With DFT-HSE06, we obtain for cubic BaCuZn$_3$ [Pm-3m] (remark: without LO-TO splitting) a top optical phonon of 240 cm-1.

Calculations on trigonal Ga$_6$NP$_4$As [P3m1] with MACE-MPA-0 (machine-learned potential) (remark: without LO-TO splitting) yield a top optical phonon of 507 cm-1.